Computed values

Compound & Case & Theory & Remark & Result \\
\hline
amorphous In-Zn-O with In:Zn = 5:1 & In atom (bonded to 6 O at 2.12 to 2.29 Å), defect-free, quenched sample 4 & r2SCAN meta-GGA & such values missed their lab check, which had only other elements; a learned potential made the glass & ¹¹⁵In nuclear quadrupole coupling constant (C_Q) 169 MHz; electric field gradient asymmetry parameter 0.53 \\
amorphous In-Zn-O with In:Zn = 1:2 & In atom (bonded to 6 O at 2.09 to 2.32 Å), defect-free, quenched sample 5 & r2SCAN meta-GGA & such values missed their lab check, which had only other elements; a learned potential made the glass & ¹¹⁵In nuclear quadrupole coupling constant (C_Q) -224 MHz; electric field gradient asymmetry parameter 0.56 \\
amorphous In-Zn-O with In:Zn = 2:1 & In atom (bonded to 6 O; 3.67 Å from the defect) at interstitial H (charge +1; as a hydroxyl; nearest metals In at 2.6 Å, In at 2.7 Å, In at 2.8 Å, In at 2.9 Å and In at 3.0 Å) & r2SCAN meta-GGA & such values missed their lab check, which had only other elements; a learned potential made the glass & ¹¹⁵In nuclear quadrupole coupling constant (C_Q) 279 MHz; electric field gradient asymmetry parameter 0.82 \\
amorphous In-Ga-O with In:Ga = 3:1 & In atom (bonded to 5 O; to 6 O without the defect; 2.60 Å from the defect) at an O vacancy holding one H (charge +1; as H on metal; the missing O was bonded to 3 In; nearest metals In at 2.2 Å, In at 2.5 Å, In at 2.6 Å, In at 2.8 Å and Ga at 3.0 Å) & r2SCAN meta-GGA & such values missed their lab check, which had only other elements; a learned potential made the glass & ¹¹⁵In nuclear quadrupole coupling constant (C_Q) 261 MHz; electric field gradient asymmetry parameter 0.61 \\
amorphous 3:1:1 indium-gallium-zinc oxide & In atom (bonded to 6 O at 2.13 to 2.24 Å), defect-free, quenched sample 8 & HSE06 on r2SCAN geometries & such values missed their lab check, which had only other elements; a learned potential made the glass & ¹¹⁵In nuclear quadrupole coupling constant (C_Q) 168 MHz \\
In$_2$O$_3$ (amorphous) & In atom (bonded to 5 O; to 6 O without the defect; 2.24 Å from the defect) at an O vacancy (charge +2; the missing O was bonded to 4 In; nearest metals In at 2.2 Å, In at 2.6 Å, In at 2.7 Å, In at 2.8 Å and In at 3.6 Å) & LAK on r2SCAN geometries & such values missed their lab check, which had only other elements; a learned potential made the glass; includes a lasting rearrangement of the glass & ¹¹⁵In nuclear quadrupole coupling constant (C_Q) 160 MHz \\
amorphous In-Ga-O with In:Ga = 2:1 & In atom (bonded to 5 O at 2.06 to 2.47 Å), defect-free, quenched sample 3 & r2SCAN meta-GGA & such values missed their lab check, which had only other elements; a learned potential made the glass & ¹¹⁵In nuclear quadrupole coupling constant (C_Q) 341 MHz; electric field gradient asymmetry parameter 0.70 \\
amorphous InGaZnO4 (cooled at 3 K/ps) & In atom (bonded to 5 O; to 6 O without the defect; 3.65 Å from the defect) at an O vacancy with one H 2.2 Å away (charge -1; as H on metal; the missing O was bonded to 1 In, 1 Ga and 2 Zn; the metals nearest to the vacant site are Ga at 1.7 Å, Zn at 1.8 Å, Zn at 2.3 Å, In at 2.4 Å and Zn at 2.9 Å) & LAK on r2SCAN geometries & such values missed their lab check, which had only other elements; a learned potential made the glass; metals trap two of the electrons, and in HSE06 such forms are almost never as stable as charge +1 & ¹¹⁵In nuclear quadrupole coupling constant (C_Q) -267 MHz \\
amorphous 10:1:1 indium-gallium-zinc oxide & In atom (bonded to 5 O; 3.86 Å from the defect) at an O vacancy holding two H (charge 0; as two H on metals; the missing O was bonded to 2 Ga and 1 Zn; nearest metals Ga at 1.6 Å, Ga at 2.1 Å, Zn at 2.1 Å, Ga at 3.2 Å and In at 3.5 Å) & LAK on r2SCAN geometries & such values missed their lab check, which had only other elements; a learned potential made the glass; includes a lasting rearrangement of the glass & ¹¹⁵In nuclear quadrupole coupling constant (C_Q) -230 MHz \\
amorphous In-Ga oxide (In:Ga = 1:2) & In atom (bonded to 6 O at 2.05 to 2.26 Å), defect-free, quenched sample 3 & r2SCAN meta-GGA & such values missed their lab check, which had only other elements; a learned potential made the glass & ¹¹⁵In nuclear quadrupole coupling constant (C_Q) -192 MHz; electric field gradient asymmetry parameter 0.42 \\
amorphous In-Ga-Zn oxide (In:Ga:Zn = 2:1:3) & In atom (with a share of the trapped electrons; neighbours O at 2.15, 2.24, 2.32 and 2.34 Å; nearest metal In at 3.35 Å; 1.91 Å from the defect) at an O vacancy (charge 0; the missing O was bonded to 3 In and 1 Zn; nearest metals In at 1.9 Å, Zn at 2.3 Å, In at 2.4 Å, In at 2.5 Å and Zn at 2.8 Å) & r2SCAN meta-GGA & such values missed their lab check, which had only other elements; a learned potential made the glass; it may ionize in a larger cell & ¹¹⁵In nuclear quadrupole coupling constant (C_Q) -185 MHz; electric field gradient asymmetry parameter 0.26 \\
amorphous 3:2:1 indium-gallium-zinc oxide & In atom (bonded to 5 O; to 6 O without the defect; 3.64 Å from the defect) at interstitial H (charge +1; as a hydroxyl; nearest metals Ga at 2.5 Å, In at 2.7 Å, Zn at 2.8 Å, Ga at 3.1 Å and In at 3.1 Å) & HSE06 on r2SCAN geometries & such values missed their lab check, which had only other elements; a learned potential made the glass; includes a lasting rearrangement of the glass & ¹¹⁵In nuclear quadrupole coupling constant (C_Q) -353 MHz \\
amorphous In-Ga-Zn oxide (In:Ga:Zn = 2:3:1) & In atom (bonded to 6 O at 2.14 to 2.21 Å), defect-free, quenched sample 7 & HSE06 on r2SCAN geometries & such values missed their lab check, which had only other elements; a learned potential made the glass & ¹¹⁵In nuclear quadrupole coupling constant (C_Q) 94 MHz \\